Calculated properties

TiSi3C4 in P3m1 by DFT (PBEsol) -> static k value 15
NaInSeTe in I2_12_12_1, No. 24 by DFT (PBEsol) -> transverse wave speed cT in a polycrystalline solid 1.149 km/s, Debye temperature (elastic) 120.0 K